Crystal & System & Functional & Remark & ⁷¹Ga quadrupole coupling constant (C_Q) [MHz] & Asymmetry parameter η of the electric field gradient tensor \\
\hline
non-crystalline InGaZnO₄ formed by cooling at 3 kelvin per picosecond & Ga atom (bonded to 4 O at 1.83 to 1.88 Å) (the higher in coupling of 2 such), quenched sample no. 7, free of defects & r²SCAN & such values missed their lab check; a learned potential made the glass & 18.4 & 0.42 \\